compound, space group, system, method, remark, result
HfTiN, Cmmm, "(010) surface, 15.0 Å film", DFT (PBEsol), -, nearest-neighbor distance averaged over all atoms 2.115 Å; z_max − z_min of the slab's atomic positions 14.06 Å; closest atom–atom distance 2.068 Å
silicon nitride (Si3N4), -, "thin film exposing the (0001) face, roughly 7 Å in thickness, outermost N sites occupied by P", DFT (PBEsol), -, nearest-neighbor distance averaged over all atoms 1.713 Å; vertical distance between the top and bottom atoms 8.107 Å; nearest-neighbor distance between a substituted site and the rest of the film 2.254 Å
AgAlCuNi, "P4mm, #99", "(1 1 0) surface plane, t_film = 6.2 Å", DFT (PBEsol), -, nearest-neighbor distance averaged over all atoms 2.455 Å; z_max − z_min of the slab's atomic positions 4.279 Å; closest atom–atom distance 2.296 Å
yttrium fluoride (YF3), "P-3m1, #164", "(10-10) surface plane, t_film = 13.6 Å", DFT (PBEsol), -, nearest-neighbor distance averaged over all atoms 2.202 Å; z_max − z_min of the slab's atomic positions 12.33 Å; closest atom–atom distance 2.156 Å
CoFe2Ni, "P4/mmm, #123", -, DFT (PBEsol), doubtful: the cell's symmetry or starting geometry may have kept it from a lower structure, nearest-neighbor distance averaged over all atoms 2.427 Å; closest atom–atom distance 2.425 Å
C2SiSn, "R3m, #160", "(11-20) surface plane, t_film = 5.0 Å", DFT (PBE), -, nearest-neighbor distance averaged over all atoms 1.851 Å; z_max − z_min of the slab's atomic positions 3.692 Å; closest atom–atom distance 1.598 Å
Ga2SSe, "P-3m1, #164", "2D slab, 1L", PBE+D3(BJ), -, nearest-neighbor distance averaged over all atoms 2.411 Å; vertical distance between the top and bottom atoms 4.726 Å; lattice parameter along the a axis 3.680 Å
β-tin-type InSb, I-4m2, "(100) surface, 14.9 Å film", DFT (PBE), -, nearest-neighbor distance averaged over all atoms 3.046 Å; z_max − z_min of the slab's atomic positions 12.30 Å; closest atom–atom distance 3.021 Å
Ag2PdSn, Pmmn, "(001) surface, 10.3 Å film", DFT-LDA, -, nearest-neighbor distance averaged over all atoms 2.772 Å; z_max − z_min of the slab's atomic positions 8.485 Å; closest atom–atom distance 2.745 Å
rock-salt RbCl, Fm-3m, "(001) surface, 16.3 Å film", DFT (PBEsol), -, nearest-neighbor distance averaged over all atoms 3.252 Å; z_max − z_min of the slab's atomic positions 13.07 Å; closest atom–atom distance 3.238 Å
zinc metastannate (ZnSnO3), "C2/m, #12", "(0 0 1) surface plane, t_film = 15.3 Å", DFT (PBE), -, nearest-neighbor distance averaged over all atoms 1.992 Å; z_max − z_min of the slab's atomic positions 14.47 Å; closest atom–atom distance 1.897 Å
Hf3S3Te2Se, P31m, "sheet, 2 layers", PBE+D3(BJ), -, nearest-neighbor distance averaged over all atoms 2.626 Å; vertical distance between the top and bottom atoms 9.466 Å; average layer spacing d_avg 6.210 Å